First-principles data

Crystal  Symmetry  System  Theory  Remark  Result
CuAu-I-type GaSb0.5As0.5  -  SL with (m, n) = (1, 1)  DFT-PBE  -  V/N 26.9 A^3/atom
RbNaH2O2  Pm  -  PBEsol+D3(BJ)  -  V/N 14.6 A^3/atom
ordered ZnSe0.5Te0.5  P3m1  -  DFT-PBE  -  enthalpy of formation -0.56 eV atom⁻¹
PtPdGeSi  Pm  -  AM05  doubtful: it includes the strain energy of another functional's geometry  enthalpy of formation -0.60 eV atom⁻¹
Mn2NiCuBiSb  Pmm2  SL with (m, n) = (1, 1)  DFT-PBEsol  -  V/N 17.9 A^3/atom
NaLiZn3Te4  F-43m  2 + 2 superlattice  DFT-PBE  -  electron effective mass 0.11 m_0
ordered In0.5Ga0.5S  -  atomically thin sheet, 180°-twisted bilayer, S-on-Ga stacking  DFT (LDA)  doubtful  ionisation energy 5.79 eV
CrPI  -  sheet, two layers, parallel, P over Cr  rev-vdW-DF2  -  a 3.546 Å; ⟨dNN⟩ 2.502 Å; thickness t measured between outermost atomic centres 9.093 Å; centre-to-centre interlayer spacing 6.011 Å
MgInNb6  Pm-3  SL with (m, n) = (1, 1)  DFT-PBEsol  -  density ρ 8.050 g/cm3; ⟨dNN⟩ 2.664 Å; a 5.238 Å; average distance from Mg to its 12 nearest neighbors 2.918 Å; average distance from In to its 12 nearest neighbors 2.938 Å
Zr3O  P6322  -  DFT-PBEsol  -  theoretical energy band gap 0.00 eV
SnPbZrRuO6  R3m  SL with (m, n) = (1, 1)  DFT-r2SCAN  -  DOS within ~0.4 eV of EF 0.251 states/eV per atom; spin polarization near EF -96.54 %; largest local magnetic moment (spin contribution) 1.460 μB
Ta3CN2  P-6m2  -  DFT-PBE  -  theoretical energy band gap 0.00 eV